At the GGA-PBE level, a 2D slab of Hf6S10TeSe (+2% biaxial strain in its plane) shows a mean nearest-neighbour distance of 2.586 Å, a vertical height h between the lowest and highest atoms of 3.337 Å, a shortest Te–neighbor distance in the first coordination shell of 2.918 Å and a distance from tellurium to the furthest atom in its first coordination sphere of 2.932 Å.

According to GGA-PBEsol, CuNaS (P4/nmm) (on the lattice of NaCuSe) has a mean nearest-neighbour distance of 2.621 Å and an average nearest-neighbor distance at the 4-coordinate S site of 2.441 Å.

According to GGA-PBEsol, Nb7TaN8 (Fmm2) (-3% uniaxial strain along [001], other dimensions held) has a mean nearest-neighbour distance of 2.183 Å, a shortest Nb–neighbor distance in the first coordination shell of 2.180 Å and a distance from niobium to the furthest atom in its first coordination sphere of 2.206 Å.

According to GGA-PBE, MoSb2 (Pnnm) (on the lattice of CrSb2) has a mean nearest-neighbour distance of 2.679 Å and an average nearest-neighbor distance at the 6-coordinate Mo site of 2.688 Å.

According to GGA-PBE, Sn3TiO8 (Immm) (-4.5% uniaxial strain along [100], other dimensions held) has a mean nearest-neighbour distance of 1.991 Å, a shortest Ti–neighbor distance in the first coordination shell of 1.942 Å and a distance from titanium to the furthest atom in its first coordination sphere of 2.008 Å.

According to GGA-PBEsol, Mn2FeNi3 (Pmmm) (+6.75% shear strain between [010] and [100]) has a mean nearest-neighbour distance of 2.425 Å, a shortest Fe–neighbor distance in the first coordination shell of 2.411 Å and a distance from iron to the furthest atom in its first coordination sphere of 2.629 Å.

At the GGA-PBE level, Cu2WTi (Pmm2) (on the lattice of TiTaCu2) shows a mean nearest-neighbour distance of 2.702 Å and an average nearest-neighbor distance at the 12-coordinate W site of 2.766 Å.

According to r²SCAN, Hf3Mo3Sn2 (R32) (+2.4% biaxial strain in the (11-20) plane, other dimensions held) has a mean nearest-neighbour distance of 2.765 Å, a shortest Hf–neighbor distance in the first coordination shell of 2.685 Å and a distance from hafnium to the furthest atom in its first coordination sphere of 3.460 Å.

According to GGA-PBEsol, a 2D slab of NiRuCl6 (-1% biaxial strain in its plane) has a mean nearest-neighbour distance of 2.269 Å, a vertical height h between the lowest and highest atoms of 2.550 Å, a shortest Cl–neighbor distance in the first coordination shell of 2.263 Å and a distance from chlorine to the furthest atom in its first coordination sphere of 2.311 Å.

At the GGA-PBEsol level, In7Te10 (R32) (+2.4% biaxial strain in the (11-20) plane, other dimensions held) shows a mean nearest-neighbour distance of 2.789 Å, a shortest In–neighbor distance in the first coordination shell of 2.745 Å and a distance from indium to the furthest atom in its first coordination sphere of 2.870 Å.

At the GGA-PBEsol level, CoNiF4 (P21/c) (-2.25% uniaxial strain along [010], other dimensions held) shows a mean nearest-neighbour distance of 1.965 Å, a shortest Ni–neighbor distance in the first coordination shell of 1.972 Å and a distance from nickel to the furthest atom in its first coordination sphere of 1.989 Å.

According to GGA-PBEsol, pyrochlore Sc2Ge2O7 (+1.6% biaxial strain in the (111) plane, other dimensions held) has a mean nearest-neighbour distance of 1.952 Å, a shortest Ge–neighbor distance in the first coordination shell of 1.886 Å and a distance from germanium to the furthest atom in its first coordination sphere of 1.909 Å.

According to GGA-PBEsol, ZrHf3CN3 (Pmm2) (-3% biaxial strain in the (001) plane, other dimensions held) has a mean nearest-neighbour distance of 2.196 Å, a shortest Zr–neighbor distance in the first coordination shell of 2.195 Å and a distance from zirconium to the furthest atom in its first coordination sphere of 2.276 Å.

According to GGA-PBE, Ba4Sb2O (I4/mmm) (on the lattice of Sr4Sb2O) has a mean nearest-neighbour distance of 2.864 Å and an avg. 1NN shell distance (Ba site) of 2.661 Å.

At the GGA-PBE level, Ta3Nb2VN6 (P-6) (+1% uniaxial strain along [0001], other dimensions held) shows a mean nearest-neighbour distance of 2.078 Å, a shortest N–neighbor distance in the first coordination shell of 2.036 Å and a distance from nitrogen to the furthest atom in its first coordination sphere of 2.183 Å.

According to GGA-PBE, BaTiO3 (C2221) (+1.5% uniaxial strain along [001], other dimensions held) has a mean nearest-neighbour distance of 2.083 Å, a shortest O–neighbor distance in the first coordination shell of 1.853 Å and a distance from oxygen to the furthest atom in its first coordination sphere of 2.013 Å.